Computed values

[DFT-r2SCAN] diffusion of the Al vacancy along the Σ9 (221)[1-10] symmetric tilt grain boundary in CsCl-type RuAl (remark: not checked against measurements; not relaxed in its magnetic state): segregation energy referenced to the identical defect in bulk RuAl (negative values favor segregation) = -1.14 eV